| compound | space group | system | method | remark | result |
|---|---|---|---|---|---|
| antipolar orthorhombic (Pbca) ZrO2 with Si on 6.25% of cation sites and uncompensated O vacancies on 1.56% of O sites | - | fully relaxed Zr30Si2O63 supercell, one special quasi-random structure | HSE06 on r2SCAN+rVV10 geometries | not checked against measurements | highest filled level relative to the polar Pca21 phase's (aligned at the anions) -0.90 eV; lowest empty level relative to the polar Pca21 phase's (aligned at the anions) -0.18 eV |
| Ga2O3 in the amorphous state | - | O atom (bonded to 3 Ga at 1.87 to 1.97 Å) (the highest in coupling of 3 such), melt-quench model no. 2, without defects | r2SCAN with semicore states | such values missed their lab check; a learned potential made the glass | quadrupole coupling C_Q of ¹⁷O 6.04 MHz |
| shorted MFM stack of RhAl(110)/o-ZrO2(001) (Pca21)/RhAl(110) | - | single-domain slab with 8 cation planes, RhAl in the CsCl structure strained to fit it, atomically abrupt interfaces, polarization measured from the cubic fluorite structure | RPBE on r2SCAN+rVV10 geometries | the same calculation in r2SCAN+rVV10 missed its lab check; includes any change in the interface's bonding | change in the electron barrier on polarization switching (pointing away from the electrode minus toward it) -0.22 eV |
| Ge (Fd-3m) with B on 3.12% of the Ge sites (1.4×10²¹ cm⁻³) | - | periodic array of neutral dopants, at the undoped r2SCAN lattice, no spin-orbit coupling, conduction band edge taken at L | LAK on r2SCAN geometries | not checked against measurements | dopant scattering potential for holes (rms matrix element times cell volume, between states 0.78 Å⁻¹ apart and 0.40 eV from the band edge) 21 eV Å³ |
| cubic carbon (C) | Fd-3m | biaxial tension, εxx = εyy, σzz = 0, z ⊥ (100) | RPBE | not checked against measurements | ideal biaxial strength (first peak of the true stress) 105.8 GPa; engineering biaxial strain at the peak stress 24 % |
| amorphous In-Ga-Zn oxide (In:Ga:Zn = 5:1:3) | - | O atom (of a hydroxyl; neighbours Zn at 2.07 Å (which has 4 O), In at 2.19 Å (6 O), In at 2.29 Å (6 O); H at 0.987 Å; 0.99 Å from the defect) at interstitial H (charge -1; as a hydroxyl; nearest metals Zn at 2.4 Å, Zn at 2.4 Å, In at 2.7 Å, In at 2.7 Å and Ga at 2.7 Å) | LAK ΔSCF on r2SCAN geometries | a learned potential made the glass; it may ionize in a larger cell; metals trap two of the electrons, and in HSE06 such forms are almost never as stable as charge +1; without the cell's charged background, about 0.2 eV higher per unit of positive charge | core-level O 1s binding-energy shift (relative to its element's mean in the defect-free film) 2.04 eV |
| breakdown of CH3CO already adsorbed on molybdenum (321) into CH3* and CO* | - | - | rev-vdW-DF2 | - | C-C distance in the transition state (breaking bond) 2.04 Å; magnitude of the transition state's imaginary frequency (rigid slab) 354 cm-1; net Bader charge on the adsorbate in the transition state -0.88 e; zero-point correction to the forward barrier -0.07 eV |
| gaseous CoI | - | name: cobalt monoiodide | r2SCAN-D4//ωB97X-D3(BJ) | not checked against measurements; probably a little low, as the bonds to iodine come out too short | vertical electron affinity 1.61 eV |
| B1 magnesia | - | point defect Zn_Mg, charge-neutral | DFT (PBEsol) | - | distance from Zn to O (the 6 nearest O) 2.13 Å; stretching force constant between Zn and O (the 6 nearest O) 1.4 eV/Å² |
| polar orthorhombic (Pca21) HfO2 with Y on 6.25% of the cation sites and compensating vacancies on 1.56% of the O sites | - | (001) film at +2% biaxial strain, one quasi-random Hf30Y2O63 cell | DFT-LDA | not checked against measurements | lattice constant a 5.298 Å; lattice constant b 5.092 Å; lattice constant c 4.961 Å |
| surface reaction HCOOH(ads) + F(ads) → HCOO(ads) + HF(ads) on Ru(0001) | - | - | r2SCAN+rVV10//rev-vdW-DF2 | not checked against measurements | reaction energy (each species adsorbed separately) -0.28 eV |
| reduced-density amorphous InGaZnO4 (ρ = 4.75 g cm⁻³) | - | O atom (bonded to 1 In and 3 Zn; 3.53 Å from the defect) at an O vacancy holding one H (charge +1; as H on metal; the missing O was bonded to 2 In, 1 Ga and 1 Zn; nearest metals Zn at 2.1 Å, Ga at 2.2 Å, In at 2.6 Å, In at 2.7 Å and Ga at 3.3 Å) | r2SCAN meta-GGA | not checked against measurements; a learned potential made the glass; without the cell's charged background, about 0.2 eV higher per unit of positive charge; with the core hole its sign may differ | initial-state O 1s binding-energy shift (relative to its element's mean in the defect-free film) 0.01 eV; initial-state O 1s binding-energy shift (relative to the same atom without the defect) 0.24 eV |